- ZrAl₃ (No. 139), randomly placed Al atoms on Zr sites, D0_23 structure, 2.9 defects per 100 lattice sites, i.e. 12% of the Zr sublattice: DFT-PBEsol root mean square deviation (RMSD) of atomic positions from the lattice sites 0.06 angstrom, largest principal strain against the perfect crystal at equal volume (in any cell, uncertain by up to 2 points) 0.6 %